DFT results

Crystal & Symmetry & Case & Theory & Result \\
\hline
3C-carborundum & F-43m & H-C pair (H$_{\mathrm{i}}$–C$_{\mathrm{Si}}$), 3C polytype, charge +1, C3v symmetry, local vibrational mode: the 4th highest of 4, mostly of atoms other than the defect's H and C, in a phonon gap & DFT (r2SCAN) & mode KE fraction on one C (1.09 Å from defect H) 0.47; modal KE fraction (nearby Si, maximum of 3 values) 0.07; normalized kinetic energy distribution (KED) weight of the Si atom contributing 2nd most to the mode out of 3 nearby 0.06; fraction of the mode's kinetic energy on a nearby Si atom (3rd largest contribution among 3 such atoms) 0.06; fraction of the mode's kinetic energy localized on the defect's C atom 0.05; fraction of the mode's kinetic energy localized on the defect's H atom 0.04 \\
ZnO (zinc monoxide) & - & vacancy-N pair (Vac$_{\mathrm{O}}$–N$_{\mathrm{O}}$), charge +1, Cs symmetry, local vibrational mode: the highest of 3 found about its light atoms & DFT (r2SCAN) & fraction of the mode's kinetic energy localized on the defect's N atom 0.88; mode KE fraction on one Zn (1.87 Å from defect N) 0.05; mode KE fraction on one Zn (1.90 Å from defect N) 0.03; tilt of the defect N atom's oscillation direction away from the c-axis 43 degrees \\